Computed values

HSE06 hybrid DFT gives a film, in (10$\bar{1}$0) orientation, of Na$_{3}$Ba$_{3}$As$_{2}$Bi (slab thickness of about 7 Å, surface indexed in the ordered cell) a calculated min. direct gap of 0.553 eV.
TM gives the (100) surface of Ca$_{3}$Rh intermetallic (Pnma) (slab thickness = 7.6 Å) a WF of 2.74 eV.
HSE06 hybrid DFT gives germanium at the gallium position (GeGa) (site 2 of 4) in Ga$_{8}$PAs$_{7}$ (R3) (substitution level 1/16) (remark: doubtful: a hybrid seldom loses a moment, so this one has probably kept a false state from its start) a calculated energy of the lowest unoccupied state relative to the highest occupied state of 0.000 eV, a net magnetic moment of the simulation cell (spin only) of 0.000 μ_B and a maximum site-projected spin moment of 0.000 μ_B.
HSE06 hybrid DFT predicts that the (110) surface of zirconium titanium carbide (ZrTi$_{2}$C$_{3}$) (I4/mmm) (slab thickness = 6.7 Å) has a calculated band-gap energy of 0.00 eV.
DFT (PBEsol) predicts that magnesium tin bromide (MgSnBr$_{6}$) (R$\bar{3}$) (remark: doubtful: it relaxed to a cell whose proportions differ from the given one's by over 8%) has a directionally averaged hole effective mass (harmonic mean) of 0.580 m₀.
r2SCAN+D3(BJ) predicts that fluorine at the oxygen position (FO) (next to 1 Ca and 2 Sn) in potassium calcium tin oxide (K$_{2}$CaSnO$_{4}$) (P2/m) (substitution level 1/16) has a substitution energy of 0.11 eV.
PET-OMat-S (machine-learned potential) predicts that yttrium palladium arsenide (Y$_{2}$PdAs$_{2}$) (P6$_{3}$mc) has a volume per atom of 22.1 A^3/atom.
DFT (PBEsol) gives Al$_{4}$CdAs$_{4}$S (Cm) (remark: doubtful: the result may have an error that comes from the set-up or the analysis) a conduction-band effective mass of 0.18 m₀.
HSE06 hybrid DFT gives a neutral oxygen monovacancy (VO) (next to 4 La) in lanthanum yttrium lutetium oxide (La$_{3}$Y$_{2}$LuO$_{9}$) (P3m1) (supercell size: 45 atoms) a calculated max. energy gap near E$_{F}$ of 3.712 eV and a calculated energy of the lowest unoccupied state relative to the highest occupied state of 1.068 eV.
DFT (PBEsol) gives neutral silicon on the germanium site (SiGe) (site 2 of 3) in Sn$_{3}$SiGe$_{4}$ (Amm2) (32-atom supercell, referenced to the pure elements) an E$_{f}$ of 0.11 eV.
r2SCAN meta-GGA predicts that NbRu$_{5}$Al$_{4}$ intermetallic (P4/mmm) has a volume per atom of 13.8 A^3/atom.
HSE06 hybrid DFT gives WRu3Ge4 (R3) a DOS within ~0.4 eV of E$_{F}$ of 0.423 states/eV per atom.
HSE06 hybrid DFT predicts that the (001) surface of lanthanum bismuth antimonide (LaBi$_{2}$Sb$_{2}$) (Cmcm) (slab thickness = 4.7 Å) has a WF of 3.48 eV.
optB86b-vdW gives the (110) surface of TiPdZnAl intermetallic (F$\bar{4}$3m) (slab thickness = 8.7 Å) (remark: doubtful: it includes the strain energy of another functional's geometry) a surface energy σ of 1.55 J/m^2.
TASK gives rubidium lithium iridium hydride (Rb$_{2}$LiIrH$_{6}$) (P$\bar{3}$m1) a calculated min. direct gap of 4.969 eV.
DFT (PBEsol) gives Sr2CN2ClBr (Cm) a formation energy per atom of -1.58 eV/atom.
MGGAC gives a neutral yttrium monovacancy (VY) (next to 5 Bi and 1 Se) in yttrium bismuth selenide (Y$_{5}$Bi$_{4}$Se) (I4/m) (supercell size: 30 atoms) a DOS within ~0.4 eV of E$_{F}$ of 0.133 states/eV per atom.
r2SCAN+rVV10 gives the (10$\bar{1}$0) surface of lead aluminum zirconium oxide (PbAl$_{2}$ZrO$_{6}$) (P$\bar{3}$m1) (slab thickness = 6.0 Å) an ionization potential (IP) of 5.40 eV.
HSE06 hybrid DFT gives Al substituting for Mg in Ba4Mg3 (Cmmm) (1 in 12) (remark: doubtful: it includes the strain energy of another functional's geometry) a substitution energy of 0.09 eV.
r2SCAN+rVV10 predicts that W3ReSSe7 (P1) (remark: doubtful: the cell's symmetry or starting geometry may have kept it from a lower structure) has a DOS within ~0.4 eV of E$_{F}$ of 0.200 states/eV per atom.
HISS gives potassium uranate (I4/mmm) a calculated max. energy gap near E$_{F}$ of 4.875 eV and a calculated energy of the lowest unoccupied state relative to the highest occupied state of 4.875 eV.
DFT (PBEsol) predicts that La3NiInS7 (P63) (remark: not the ground state; doubtful) has a calculated max. energy gap near E$_{F}$ of 0.837 eV.
DFT (PBEsol) predicts that the (010) surface of AlSb (Cm) (6.4 Å film) has a WF of 4.05 eV. Experiment gives AlSb (zincblende, F-43m) a work function of 4.86 eV.
HISS predicts that antimony at the tellurium position (SbTe) in a sheet of Li$_{2}$TeI$_{6}$ (substitution level 1/7) has an electron affinity (EA) of 6.06 eV.
HSE12 gives the (001) surface of lanthanum zinc oxide (La$_{4}$Zn$_{2}$O) (I4/mmm) (slab thickness = 7.3 Å) (remark: doubtful: it includes the strain energy of another functional's geometry) a surface energy σ of 0.70 J/m^2.
SevenNet-0 (machine-learned potential) predicts that titanium indium nitride (Ti$_{2}$In$_{2}$N) (R$\bar{3}$m) has a formation energy per atom of -0.86 eV/atom.
PET-OMat-S (machine-learned potential) predicts that the (111) surface of L12 Pt3Sn (Pm-3m) (9.3 Å film) has a surface energy σ of 1.11 J/m^2.
HSE06 hybrid DFT gives EuCuGa$_{2}$ intermetallic (Cmcm) a calculated band-gap energy of 0.00 eV.
HSE06 hybrid DFT gives the (10$\bar{1}$0) surface of rubidium gold chloride (Rb$_{2}$AuCl) (R$\bar{3}$m) (slab thickness = 8.1 Å) a mean NN distance of 3.176 angstrom, a film thickness measured between the outermost atomic centers of 9.672 angstrom and a separation of the closest pair of atoms of 2.873 angstrom.
optB86b-vdW gives the (010) surface of Mg$_{8}$Ag$_{2}$In intermetallic (Imm2) (slab thickness = 21.3 Å) (remark: doubtful: it includes the strain energy of another functional's geometry) a surface energy σ of 0.84 J/m^2.
r2SCAN+D3(BJ) predicts that Pt$_{2}$Se$_{3}$S (P$\bar{3}$m1) has a formation energy per atom of -0.46 eV/atom.
DFT (PBEsol) gives the (001) surface of Hf2V2C3 (C2/m) (5.0 Å film) a calculated band-gap energy of 0.00 eV.